Computed values

| Formula | Space group | Functional | Softest optical mode frequency at q = 0 (negative if unstable) [cm-1] |
|---|---|---|---|
| thortveitite-type Sc2Ge2O7 | - | DFT (PBEsol) | -57.85 |
| NiSiP | F-43m | SOGGA11 | 190.8 |